Computed values

## Al, (10-10) slab, about 7 Å thick
PBE results
calculated energy band gap: 0.00 eV

## Pt2Ti2GeSi in R3m, substitutional Sc impurity at the Ti site (10-fold site), under -0.8% of biaxial strain in the (0001) plane ({111} on the underlying cubic axes), 1 in 8
AM05 results
calculated maximum gap around the Fermi energy: 0.718 eV
calculated energy gap between occupied and unoccupied states: 0.000 eV

## rutile VO2(100) in P42/mnm, 4.5 Å film
PBEsol results
⟨d_NN⟩: 1.790 Å
slab thickness between the outermost nuclei: 4.146 Å
minimum interatomic distance: 1.787 Å

## ZnSiAs2 in R3m, Ga substituting for Zn, 7.69% Ga
PBE results
lattice parameter a: 4.014 Å
cell parameter along the c axis: 19.45 Å
average distance from the dopant site to its 4 nearest neighbors: 2.466 Å
atomic volume change ΔΩ/Ω_0: 0.310 %

## MnEuO2 in R-3m
PBE results
remark: not the ground state
mean carrier speed at the Fermi energy: 1.343 10⁵ m/s
largest atomic spin magnetic moment: 6.465 μB

## NbC, (001) slab, about 9 Å thick, with Mo for the outermost Nb
PBE results
electronic DOS in a window of about ±0.2 eV centered on the Fermi energy: 0.688 states/eV per atom

## willemite-II Si3N4, substitutional C impurity at the N site, 1 in 16
PBE+D3(BJ) results
remark: doubtful: it includes the strain energy of another functional's geometry
substitution energy: 3.39 eV

## K2As2SnS6 in P-3, substitutional Cd impurity at the As site, 1 in 6
optB88-vdW results
substitution energy: 1.00 eV

## Zr4HfCN4 in C2/m, neutral Zr vacancy (next to 6 N), 30-atom cell, from the pure elements
LDA results
ΔE_f: 3.91 eV

## VNbN2 in Pmm2, neutral N vacancy (next to 2 Nb and 4 V), 32-atom cell
r2SCAN results
electronic DOS in a window of about ±0.4 eV centered on the Fermi energy: 0.229 states/eV per atom
spin polarization near E_F: 19.08 %
net spin magnetic moment per cell: 1.047 μB
largest atomic spin magnetic moment: 0.338 μB

## Pt2Si3(0001) in P63/mmc, 6.0 Å film
optB88-vdW results
calculated energy band gap: 0.00 eV

## W2Nb2Se5Te3 in P3m1, substitutional Sb impurity at the Te site (site 1 of 3), 1 in 9
PBE+D3(BJ) results
lattice parameter a: 3.428 Å
cell parameter along the c axis: 25.87 Å
average distance from the dopant site to its 3 nearest neighbors: 2.774 Å
atomic volume change ΔΩ/Ω_0: -0.524 %

## GaAl3N3P in P3m1, (11-20) surface, 8.3 Å film
r2SCAN results
remark: doubtful: it includes the strain energy of another functional's geometry
surface formation energy: 0.97 J/m2

## MoS2, isolated sheet
HSE06@PBE results
calculated energy band gap: 2.19 eV

## SnHfSrBaO6 in P2/m
r2SCAN results
crystallographic density D_x: 7.359 g/cc
⟨d_NN⟩: 2.213 Å
lattice parameter a: 5.802 Å
lattice constant b: 4.132 Å
cell parameter along the c axis: 5.817 Å
β angle of the conventional unit cell: 90.17 °

## WMoTi2Si8 in C222
optB88-vdW results
calculated energy band gap: 0.00 eV

## rocksalt LiH, substitutional Na impurity at the Li site, 1 in 27
PET-OMAD-S (machine-learned potential) results
substitution energy: 0.96 eV

## ZnGaInO4(11-20) in R3m, 5.0 Å film
PBE results
remark: doubtful: it includes the strain energy of another functional's geometry
surface formation energy: 1.05 J/m2

## NbZrCN(110) in P4/mmm, 9.1 Å film
PBE results
⟨d_NN⟩: 2.188 Å
slab thickness between the outermost nuclei: 7.025 Å
minimum interatomic distance: 2.076 Å

## InCu2AlO4 in P-3m1
r2SCAN results
atomic volume: 11.8 Å3/atom

## R8 Ge(11-20) in R-3, 7.4 Å film, hydrogen-capped
PBEsol results
surface energy γ relative to the bulk crystal and gas-phase H2: 0.484 J/m2

## theta-Al2Cu in I4/mcm, (100) surface, 11.9 Å film
LDA results
surface formation energy: 1.62 J/m2

## Sn2CuAu(10-10) in P-3m1, 14.7 Å film
MACE-MPA-0 (machine-learned potential) results
surface formation energy: 0.54 J/m2

## ScAgGe in P-62m, (10-10) surface, 15.7 Å film
r2SCAN results
remark: doubtful: it includes the strain energy of another functional's geometry
surface formation energy: 1.51 J/m2

## K2ClI(11-20) in R-3m, 4.5 Å film
LDA results
E_vac − E_CBM: 1.87 eV

## SnHfS2Te2 in Pm, isolated sheet, 1 layer
PBE+D3(BJ) results
⟨d_NN⟩: 2.657 Å
geometric thickness (center to center of the outermost atoms): 3.306 Å
lattice parameter a: 3.760 Å
lattice constant b: 6.814 Å

## SnZnBeGeP4 in I-4
PBEsol results
atomic volume: 19.6 Å3/atom

## defect chalcopyrite Al2CdTe4, neutral Al-on-Cd antisite, 35-atom cell, from the pure elements
PBE+D3 results
remark: doubtful: it includes the strain energy of another functional's geometry
ΔE_f: 1.04 eV

## In2TeSe in R3m, isolated sheet, 2 layers
r2SCAN results
remark: doubtful
VBM depth below vacuum: 5.31 eV

## 1T-VS2
r²SCAN+D3(BJ) results
atomic volume: 16.8 Å3/atom

## TaAsP in C2/m, (110) surface, 12.3 Å film
r²SCAN+rVV10 results
remark: doubtful: it includes the strain energy of another functional's geometry
surface formation energy: 1.73 J/m2

## wurtzite-derived ZnSiN2(100), 5.2 Å film
PBEsol results
surface formation energy: 1.85 J/m2